Compound; System; Theory; Remark; Vertical level above valence band of Si0.25Ge0.75 (charge +2 to +1) [eV]; Relaxation energy after the vertical transition (charge +2 to +1) [eV]; Mass-weighted displacement ΔQ between the charge states (+2/+1) [amu^½ Å]
a Si vacancy near the interface of SiO2 on relaxed Si0.25Ge0.75(001); 1.0 Å into the Si0.25Ge0.75 from interface 1, at a site bonded to 1 Ge + 1 O + 2 Si; HSE06; "one site in one model; one charge is only metastable; includes a wider rearrangement of the stack; its rebonding leaves an atom further out short of a bond; this method missed its lab check; includes rebonding"; -0.40; 0.35; 19.1